[r²SCAN] barium nickel antimonide BaNi5Sb3 in Cmcm: nearest-neighbour spacing d(Ni–Ni) = 2.49 Å, minimum nickel–antimony bond distance d_min = 2.51 Å, minimum barium–antimony bond distance d_min = 3.45 Å
[r²SCAN] SrMg6Ag4 intermetallic in P-6m2: second-order elastic constant C11 = 66.8 GPa, second-order elastic constant C12 = 42.9 GPa, second-order elastic constant C13 = 40.4 GPa, second-order elastic constant C33 = 67.2 GPa, second-order elastic constant C44 = 23.0 GPa
[r²SCAN] Mg4Ag3Sn intermetallic in R-3m: mean imaginary part of the interband dielectric function from 800 to 2500 nm = 39
[r²SCAN] calcium ruthenium zinc boride CaRu2Zn2B in P4/mmm: Ru 4d PDOS per atom integrated over occupied states = 7.7, occupied Ru 4d band center relative to the Fermi level = -2.12 eV, Zn 3d PDOS per atom integrated over occupied states = 10, occupied Zn 3d band center relative to the Fermi level = -6.99 eV, B 2p PDOS per atom integrated over occupied states = 2.5, occupied B 2p band center relative to the Fermi level = -3.21 eV